First-principles data

crystal, system, functional, remark, closest Ni-Al separation at the solute atom [angstrom], closest Ni-Ru separation at the solute atom [angstrom], closest Ni-O separation at the solute atom [angstrom], QTAIM charge of the Ni solute [e], on-site moment of the Ni solute by Hirshfeld population analysis [μ_B], Voronoi atomic volume of segregated Ni [Å³]
Ni-for-Al substitution at the coincidence-site-lattice interface of RuAl(110) with O-terminated α-quartz SiO2(0001), "most stable site, one solute atom per 1.26 nm², matched at 10:6 surface cells, rotated by 0°, SiO2 strained by 1.1% and -1%", DFT-r2SCAN, "an idealized interface, with no sites tried inside the SiO2; the partner has distorted; the host has moments that may be an artifact; the interface was relaxed in a higher electronic state", 2.38, 2.50, 3.10, -0.48, 0.26, 13.1